First-principles data

1. WRhCo2 (P4/mmm): PBEsol mean density of states in a window of roughly ±0.2 eV centred on EF 0.726 states/eV per atom, average Fermi velocity 2.743 10⁵ m/s, near-EF spin polarization -4.84 %, maximum local spin moment 0.285 μ_B